First-principles data

DFT-PBEsol predicts that a neutral missing Zn atom (VZn) (site 2 of 2) in MnZn2O3 in Cc, No. 9 (36-site supercell) (remark: doubtful: it relaxed to a cell whose proportions differ from the given one's by over 8%) has a total magnetization of the cell of 2 μB and a largest single-site spin moment (m_max) of 3.941 μB.

DFT-PBEsol predicts that Au2AgZn4 in R-3m, No. 166 (remark: without LO-TO splitting) has an ω_max(Γ) of 194 1/cm.